When gaseous Sn(OH)(iPr-amd) (name: (N,N'-diisopropylacetamidinato)(hydroxo)tin) is calculated with PBE0-D3(BJ)//ωB97X-D3(BJ) (remark: not checked against measurements; the ion is at best metastable), the anion vertical detachment energy is 0.89 eV.

When gaseous CoCp(CO)(py) (name: carbonyl(cyclopentadienyl)(pyridine)cobalt) is calculated with PBE0-D3(BJ)//ωB97X-D3(BJ) (remark: not checked against measurements), the anion vertical detachment energy is 0.93 eV.

When gaseous AlMe2(iPr-amd) (name: (N,N'-diisopropylacetamidinato)dimethylaluminium) is calculated with r²SCAN-D4//ωB97X-D3(BJ) (remark: not checked against measurements; the ion is at best metastable), the anion vertical detachment energy is 0.55 eV.

When gaseous SeMe(OtBu) (name: (tert-butoxo)(methyl)selenium) is calculated with ωB97M-V//ωB97X-D3(BJ) (remark: not checked against measurements; spin-contaminated), the anion vertical detachment energy is 2.06 eV.

We ran PBE0-D3(BJ)//ωB97X-D3(BJ) on gaseous GaMe2(iPr-amd) (name: (N,N'-diisopropylacetamidinato)dimethylgallium) (remark: not checked against measurements; the ion is at best metastable) and found that its anion vertical detachment energy is 0.38 eV.

When gaseous SiF3(OSiMe3) (name: trifluoro(trimethylsiloxy)silane) is calculated with CCSD(T)//ωB97X-D3(BJ) (remark: not checked against measurements; the ion is at best metastable), the anion vertical detachment energy is 2.10 eV.

When gaseous Zr(SiMe3)(OMe)3 (name: trimethoxo(trimethylsilyl)zirconium) is calculated with ωB97M-V//ωB97X-D3(BJ) (remark: not checked against measurements; the ion is at best metastable), the anion vertical detachment energy is 0.83 eV.

When gaseous AlCl2(iPr-amd) (name: dichloro(N,N'-diisopropylacetamidinato)aluminium) is calculated with PBE0-D3(BJ)//ωB97X-D3(BJ) (remark: not checked against measurements; the ion is at best metastable), the anion vertical detachment energy is 1.21 eV.

When gaseous Cr(CO)5(NCMe) (name: (acetonitrile)pentacarbonylchromium) is calculated with PBE0-D3(BJ)//ωB97X-D3(BJ) (remark: not checked against measurements), the anion vertical detachment energy (the anion is in loosely held pieces) is 2.88 eV.

When gaseous CuCl(NCMe) (name: (acetonitrile)chlorocopper) is calculated with r²SCAN-D4//ωB97X-D3(BJ) (remark: not checked against measurements), the anion vertical detachment energy (the anion is rearranged) is 2.56 eV.